Computed values

1. β-Zr2N2S: HSE calculated smallest valence-to-conduction band separation at the same k-point 2.64 eV
2. Ba3Si6O12N2 (space group P-3, #147): HSE calculated smallest valence-to-conduction band separation at the same k-point 6.68 eV
3. MgNi4O8 (space group R-3m, #166): r²SCAN+U calculated smallest valence-to-conduction band separation at the same k-point 1.35 eV
4. mullite-type Bi2Fe4O9: HSE calculated smallest valence-to-conduction band separation at the same k-point 3.60 eV, mass density 6.36 g/cm³, energy relative to competing phases -17 meV atom⁻¹ [measured: density 6530 kg/m³; Bi2Fe4O9 (Pbam): smallest direct gap 2.8 eV (film, optical)]
5. KEr2CuSe4 (space group Cmcm, #63): HSE (remark: 4f levels left out) calculated smallest valence-to-conduction band separation at the same k-point 1.97 eV
6. (HI)(I2) (space group P2_1/c, #14): HSE calculated smallest valence-to-conduction band separation at the same k-point 2.35 eV
7. Ca2Sb (space group I4/mmm, #139): r²SCAN+rVV10 calculated smallest valence-to-conduction band separation at the same k-point 0.19 eV
8. Sb2TeS2 (space group C2/m): HSE calculated smallest valence-to-conduction band separation at the same k-point 1.74 eV